First-principles data

Formula & Symmetry & System & expt. & Functional & Remark & Electron band mass [mₑ] \\
\hline
MgZnCl$_4$ & #12 & - & - & LDA & - & 0.42 \\
Nb$_3$N$_5$ & #63 & - & - & PBE & - & 0.39 \\
HfSiC$_2$ & #186 & - & - & PBEsol & - & 0.50 \\
Bi$_2$FeAlO$_6$ & #25 & +2% biaxial strain parallel to (001) & - & r²SCAN+rVV10 & not the ground state; doubtful & 2.77 \\
NaBiTi$_2$O$_6$ & #12 & +2% biaxial strain parallel to (100) & - & PBE & - & 1.70 \\
LuF$_3$ & #165 & +1.2% strain applied along the [0001] axis & - & PBEsol & doubtful & 0.70 \\
rutile SnO2 & P42/mnm & - & electron mass = 0.3 m_e (density-of-states) & PBE & - & 0.16 \\
In$_2$SeS & #187 & - & - & LDA & - & 0.07 \\
wolframite NiWO$_4$ & - & -0.75% biaxial strain parallel to (001) & - & PW91 & - & 0.90 \\
KCaCO3F & P-6m2 & - & - & PBE & - & 0.61 \\
α-Rh$_2$O$_3$ & - & -0.75% biaxial strain parallel to (10$\bar{1}$0) & - & PBE & - & 2.41 \\
MgGeO$_3$ & #155 & -2.4% biaxial strain parallel to (0001) & - & PBEsol & - & 0.32 \\
Cd4S3Se & P-43m & - & - & LDA+SOC & - & 0.07 \\
Li$_2$NbBiO$_6$ & #146 & -1% biaxial strain parallel to (0001) & - & PBEsol & - & 0.61 \\
monoclinic ZrO$_2$ & #14 & +1.6% biaxial strain parallel to (010) & - & rev-vdW-DF2 & doubtful & 2.98 \\
GeSiO$_4$ & #173 & - & - & PBE+D3(BJ) & - & 0.55 \\
Pb$_2$SSe & #59 & - & - & LDA (VWN) & doubtful & 0.13 \\
zinc-blende AlP & - & - & - & GLLB-SC & - & 0.34 \\
Cd$_4$SeTe$_3$ & #25 & -4.5% biaxial strain parallel to (100) & - & WC & - & 0.05 \\
Ge5Si7 & Cm & - & - & PBEsol & doubtful: the gap is so narrow that the bands may be inverted & 0.28 \\
Ga4TeSeS2 & P3m1 & - & - & LDA & - & 0.11 \\
Cs$_2$In$_2$Br$_3$F$_3$ & #160 & (0001) plane strained biaxially by +3.6%, remaining dimensions unchanged & - & LDA & - & 0.65 \\
HfSnS$_3$Se & #156 & - & - & PBEsol & - & 0.42 \\
ilmenite-type NaNbO$_3$ & #148 & - & - & PBEsol & doubtful & 2.14 \\
Sc2Te3 & - & sheet & - & LDA & - & 0.44 \\
GeBi$_3$SbSe$_7$ & #156 & - & - & rev-vdW-DF2 & doubtful: the gap is so narrow that the bands may be inverted & 0.13 \\
ScAl5N6 & C2/m & -1% uniaxial strain along [010] & - & PBEsol & doubtful & 0.46 \\
BaPbSr$_2$Hf$_4$O$_{12}$ & #139 & - & - & PBEsol & - & 0.75 \\
Y$_6$ScInN$_8$ & #10 & +1% biaxial strain parallel to (001) & - & PBE+rVV10L & - & 0.24 \\
HfSnGe$_2$O$_8$ & #35 & -1.2% biaxial strain parallel to (010) & - & LDA & - & 0.29 \\
NaCuO & #123 & - & - & PBEsol & - & 0.55 \\
Sr$_2$HfTiO$_6$ & #87 & - & - & PBE & doubtful & 0.79 \\